According to DD-r2SCAN, vanadium replacing La in A-type La$_{2}$O$_{3}$ (spin state with total moment 1 μB for defect charge +1 and 2 μB for defect charge 0) (remark: from an extrapolated curve; such barriers missed their lab check, and real ones can be far lower) has a classical barrier for electron capture at charge state +1 (configuration-coordinate diagram) of 0.31 eV.

At the DFT (LDA) level, wurtzite GaN with Ca on 8.33% of the cation sites and Zr on 8.33% of the cation sites ((0001) film at -2% biaxial strain, one quasi-random Ga40Ca4Zr4N48 cell, uniform polarization reversal through the layered hexagonal structure) (remark: not checked against measurements) shows a polarization reversal barrier of 528.3 meV per formula unit, a relative energy of the reversed state (initial state = 0, dopants not redistributed) of 14.1 meV per formula unit and a half of the polarisation reversal 2P_s along the c-axis of 134.7 μC cm⁻².

At the rev-vdW-DF2//r2SCAN+rVV10 level, the ligand transfer F* + BBr3 → Br* + BFBr2, which hands Br to the added Al atom (originally bonded to 5 F) on α-AlF$_{3}$(01$\bar{1}$2) with one extra AlF$_{3}$ formula unit (periodic surface cell, 1.92 nm² in area) (remark: not checked against measurements) shows a most strongly bound state energy found, relative to the isolated reactants of -1.17 eV and an energy change from the most tightly bound state found to the separated products of 0.89 eV.

According to DFT (r2SCAN), host-atom diffusion along the Σ9 (114)[1$\bar{1}$0] symmetric tilt CSL boundary in Au (fcc) (remark: this method missed its lab check; may depend on the cell's width) has an activation energy in the easiest direction minus the bulk value of -0.34 eV.

At the r2SCAN+rVV10//rev-vdW-DF2 level, decomposition of adsorbed IrCl(CO)$_{3}$ to adsorbed IrCl(CO)$_{2}$ and adsorbed CO on Ir(111) with 11.6 preadsorbed Al atoms per nm² (slab area 1.03 × 10⁻¹⁴ cm² per cell) (remark: the same calculation in rev-vdW-DF2 missed its lab check on clean surfaces' barriers; the surface itself rearranges; an adsorbed state may be short-lived; it may split as it lands; the search may have missed a lower arrangement of the layer; the path may rise further; only an estimate, as no saddle converged; further bonds break past the saddle) shows a transition-state energy relative to the adsorbed reactant of 2.25 eV.

According to PBEsol on HSE06 geometries, Cl replacing C complexed with vanadium replacing Si in 4H-SiC (4H polytype, charge +2, spin 1, on the quasi-cubic site of C and the quasi-cubic site of Si, about C3v symmetry, nucleus: V with 4 C at 1.98 to 2.41 Å and 1 Cl at 2.35 Å, part of the defect and with the most spin) has a site spin magnetisation (Voronoi-cell integration) of 1.563 electrons.

According to DFT-PBEsol, cubic CdSe (F$\bar{4}$3m) (under uniaxial tension along [111], all other stress components relaxed) (remark: the same calculation in r2SCAN missed its lab check) has an ideal strength in tension (first peak of the true stress vs. strain curve) of 8.96 GPa.

At the rev-vdW-DF2 level, the band of the N-H stretch of weakly hydrogen-bonded NH bonded to two Si (one mode per cell) at the reacting site after the step N-H* + SiCl4 → N-SiCl3* + HCl on β-Si$_{3}$N$_{4}$(0001) with 6.0 NH$_{2}$/nm² and 6.0 NH/nm² (computational cell 1.5 nm² in area) (remark: the product may have lower forms) shows a mean internuclear distance r of the bonds taking part in the stretch of 1.026 Å.

At the rev-vdW-DF2 level, solid Os(C18H30)(cod) (C18H30 has SMILES CCc1c(CC)c(CC)c(CC)c(CC)c1CC) (hypothetical molecular crystal, P$\bar{1}$, primitive cell containing 2 f.u., structure prototype: the Ru analog) (remark: this method missed its lab check on differences between like compounds; this functional's sublimation energies depend on the pseudopotentials) shows a magnitude of the static lattice energy (vibrations neglected) of 151.5 kJ/mol, a ΔH$_{sub}$(298 K) estimated as ΔE$_{static}$ − 2RT of 146.5 kJ/mol, a rigid-molecule static sublimation energy (in-crystal molecular geometry) of 158.0 kJ/mol and a ΔE$_{intra}$ (crystal conformation → relaxed gas-phase conformation) of -6.6 kJ/mol.

According to DFT-PBEsol, the band of the rock of CH3 bonded to O (4 modes per cell) at the reacting site after the step O-Hf(OMe)3* → O-HfH(OMe)2* + H2C=O (earlier: Hf(OMe)4 monomer binds at O-H and loses OMe as MeOH) on α-cristobalite SiO2(101) with 4.9 single silanols per nm² (1.6 nm² cell) (remark: not checked against measurements; another conformer than in r2SCAN+rVV10; the product may have lower forms; rough, from few k-points) has an IR band intensity per simulation cell (sum over both field directions parallel to the surface) of 52 km/mol.

At the HSE06 ΔSCF on r2SCAN+rVV10 geometries level, a surface P atom (bonded to 3 In, and to Zn of the adsorbate; 0.3 Å below the adsorbate-free surface's top heavy atom) beside the adsorbed product of the step ZnEt2 → ZnEt* + Et* on bare InP(110) (coverage 0.68 per nm²) (remark: its lab check passed, but had no case like this; the product may have lower forms) shows a binding energy E$_{b}$ of the phosphorus 2p3/2 level with respect to the vacuum level of the surface without adsorbates (calibrated to one measured line) of 133.50 eV and a binding energy offset of the phosphorus 2p3/2 photoemission peak from the substrate's own peak of 0.16 eV.

According to DFT (r2SCAN), an In atom (bonded to 6 O; to 5 O without the defect; 3.89 Å from the defect) at interstitial H (charge -1; as H on metal; nearest metals Ga at 1.6 Å, Ga at 1.9 Å, Zn at 3.1 Å, In at 3.1 Å and Ga at 3.4 Å) in amorphous InGaZnO_x (In/Ga/Zn molar ratio 2/1/2) (remark: not checked against measurements; a learned potential made the glass; usually not the lowest form at this charge; includes a lasting rearrangement of the glass; without the cell's charged background, about 0.2 eV higher per unit of positive charge; with the core hole its sign may differ) has an initial-state chemical shift of the In 1s binding energy from its mean in the defect-free film of -0.16 eV and an initial-state In 1s core-level binding energy shift relative to the same atom in the defect-free structure of -0.40 eV.